First-principles data

Within ωB97M-V/SMD//B3LYP-D4 with no outer waters, the aqueous [Fe(C3H11N2)(OH)(H2O)4]³⁺ ion (octahedral, sextet, ligand bound by 1 amine N, protonated at amine N; ligand, in any protonation state: 1,3-diaminopropane) is found to have a ligand amine N–Fe Wiberg bond order of 0.29, an iron–hydroxo Wiberg bond order (WBO) of 0.70, a lowest Fe–H2O bond order (Wiberg) of 0.15 and a largest Fe–water Wiberg bond order of 0.22.
the aqueous species Fe(C2H7NO)(H2O)4²⁺ (octahedral, quintet, ligand bound by 1 alcohol OH and 1 amine N, protonated at coordinated alcohol O; ligand, in any protonation state: ethanolamine) was studied in ωB97M-V/SMD//B3LYP-D4 with no outer waters, where its ligand amine N–Fe Wiberg bond order equals 0.22, its Wiberg bond order from Fe to the ligand's alcohol OH equals 0.13, its lowest Fe–H2O bond order (Wiberg) equals 0.15 and its largest Fe–water Wiberg bond order equals 0.17.